First-principles data

Within DFT (PBE), ordered PbSe0.125Te0.875 (C2/m) is found to have a cell parameter a of 30.22 Å, a unit cell dimension b of 4.609 Å, a cell length c of 7.983 Å and a ∠(a, c) of the conventional cell of 95.03 degrees.
A (010)-oriented film of HfSnO4 (t_film ≈ 7 Å, surface ∥ parent {100}_tet) was studied in HSE06@PBE, where its electron affinity (EA) equals 5.04 eV.